First-principles data

| Crystal | Symmetry | Case | Method | Remark | Result |
|---|---|---|---|---|---|
| RhAsS(110) surface | #198 | thickness t = 4.1 Å | r2SCAN | - | ionization potential 5.28 eV |
| Ba2SrAu | P4/mmm | Cs substituting for Ba, 1 in 16 | HSE06 | - | substitution energy 0.87 eV |
| Pb3Zn2S2Te3 | Cm | (010) surface, 8.2 Å film | HISS+SOC | - | electron affinity 4.07 eV |
| Al2O3 | Cm | neutral O vacancy (2-fold site), 30-atom cell, O-rich | PBEsol+D3(BJ) | doubtful: it includes the strain energy of another functional's geometry | formation energy 5.55 eV |